crystal  case  functional  remark  Marcus capture barrier (hole capture at charge +2) [eV]
baddeleyite-type HfO$_{2}$  point defect S$_\text{O}$, O site in a shell of 3 Hf, mean radius 2.08 Å, charge states +3 and +2 with net moments of 1 μB and 0 μB respectively  DD-r²SCAN  it has rearranged away from the named sites; one charge is never the lowest (negative U); the host also self-traps holes; such barriers missed their lab check, and real ones can be far lower  0.00